r²SCAN run on interfacial Mo in the Cu(111)/N-TaN(0001) coincidence interface (N-terminated TaN, WC structure type), 1 solute per 0.66 nm², 4:3 surface unit cell match, twist angle 30°, TaN strain -0.6% and -0.6% (remark: not checked against measurements; an idealized interface, with no sites tried inside the TaN; the two sides sheared, so it depends on the coverage; the fracture surfaces are metastable) finished: free-surface segregation energy from a substitutional site in bulk Cu (negative if bound) (solute on the Cu fracture surface) = 0.03 eV